Calculated properties

At the PBE+D4 level, K2NaSbS4 (I-42m, tetragonal) shows a mean electron mass of 0.94 electron masses.

According to DFT (PBE), Au_Ni in cobalt nickel silicide Co3Ni2Si10 (P-1, triclinic) (1 in 4) has a substitution energy of 2.14 eV.

At the DFT (r2SCAN) level, Zn_In in scandium copper indium oxide ScCu2InO4 (P-3m1, trigonal) (under -1% of biaxial strain in the (0001) plane, 1 in 4) shows a net spin moment of the cell of 1 μB and a largest spin moment on one atom of 0.119 μB.

At the DFT (PBEsol) level, As substituting for Si (next to 2 Ni, 3 Si and 4 Ta) in Ta3NiSi4 (Pm) (25% As) shows a lattice constant a of 4.962 Å, a lattice constant b of 3.540 Å, a lattice constant c of 7.118 Å, a mean distance from the doped site to its 9 nearest neighbours of 2.628 Å and a change in volume per atom of 4.592 %.